DFT (PBE) gives EuIn2Si2 (P4mm) (on the lattice of CaIn2Si2) (remark: doubtful) a mean density of states in a window of roughly ±0.2 eV centred on EF of 0.356 states/eV per atom and a spin polarization near the Fermi level of 44.27 %.
r2SCAN+rVV10 gives 1T-platinum diselenide (P-3m1) (under uniaxial strain of -3% in the [1-100] direction) (remark: doubtful: it relaxed to a cell whose proportions differ from the given one's by over 8%) a mean density of states in a window of roughly ±0.2 eV centred on EF of 0.063 states/eV per atom, a ΔE vs. the undeformed cell of 7.211 meV per atom and a uniaxial stress (tension positive) of -3.516 GPa.